First-principles data

At the transition-state theory on rev-vdW-DF2 with r2SCAN+rVV10's prefactor level, a single Ni_ad on clean NiSi(010) (standard Pnma setting, b shorter than a and c) (remark: the same calculation in r2SCAN+rVV10 missed its lab check on barriers; the thin slab distorts; the surface is metastable, as it has a lower form) shows a rate constant k_hop(25 °C) per path, easiest direction of 1.9e-05 s⁻¹, a rate constant k_hop(100 °C) per path, easiest direction of 0.062 s⁻¹, a rate constant k_hop(250 °C) per path, easiest direction of 630 s⁻¹ and a rate constant k_hop(400 °C) per path, easiest direction of 110000 s⁻¹. According to transition-state theory on RPBE with r2SCAN+rVV10's prefactor, an isolated Mo adatom on a pseudomorphic Zn monolayer on Cu(111) (remark: not checked against measurements; functionals disagree on its spin; the added element's arrangement is assumed) has a rate constant k_hop(25 °C) per path, easiest direction of 21000 s⁻¹, a rate constant k_hop(100 °C) per path, easiest direction of 840000 s⁻¹, a rate constant k_hop(250 °C) per path, easiest direction of 5.7e+07 s⁻¹ and a rate constant k_hop(400 °C) per path, easiest direction of 6e+08 s⁻¹. At the transition-state theory on RPBE level, a single Ru adatom on fcc Co(111) (remark: the same calculation in r2SCAN+rVV10 missed its lab check on barriers) shows a rate constant k_hop(25 °C) per path, easiest direction of 3.2e+10 s⁻¹ and a rate constant k_hop(100 °C) per path, easiest direction of 7.4e+10 s⁻¹. According to transition-state theory on PBEsol with r2SCAN+rVV10's prefactor, an isolated Mo adatom on a pseudomorphic W monolayer on Ta(110) (remark: not checked against measurements; the added element's arrangement is assumed) has a rate constant k_hop(25 °C) per path, easiest direction of 0.00012 s⁻¹, a rate constant k_hop(100 °C) per path, easiest direction of 0.25 s⁻¹, a rate constant k_hop(250 °C) per path, easiest direction of 1500 s⁻¹ and a rate constant k_hop(400 °C) per path, easiest direction of 180000 s⁻¹.